Formula  Symmetry  System  Functional  Result
LiRhAl2  Fm-3m  r2SCAN structure  DFT-PBEsol  areal ballistic conductance for transport normal to the (001) plane 0.903 ×10¹⁵ S/m²; areal ballistic conductance for transport normal to the (110) plane 0.886 ×10¹⁵ S/m²; areal ballistic conductance for transport normal to the (111) plane 0.898 ×10¹⁵ S/m²
AsCNb₂ MAX phase  -  after r2SCAN structural relaxation  DFT-r2SCAN  areal ballistic conductance for transport normal to the (0001) plane 0.644 ×10¹⁵ S/m²; areal ballistic conductance for transport normal to the (10-10) plane 0.556 ×10¹⁵ S/m²; areal ballistic conductance for transport normal to the (11-20) plane 0.558 ×10¹⁵ S/m²; areal ballistic conductance for transport normal to the (10-11) plane 0.566 ×10¹⁵ S/m²